Calculated properties

r2SCAN meta-GGA predicts that monoclinic WAg$_{2}$Te$_{4}$O$_{12}$ in C2/c has a theoretical minimum vertical gap between the valence and conduction bands of 2.88 eV and a theoretical energy gap including spin-orbit interaction of 2.74 eV.